DFT results

Cs<sub>2</sub>KVF<sub>6</sub> (I4/mmm, no. 139) by DFT (PBE) -> largest atomic magnetic moment 1.51 μB, saturation magnetization 0.12 T, FM stabilisation energy against the most favourable competing order 0.0 meV per magnetic atom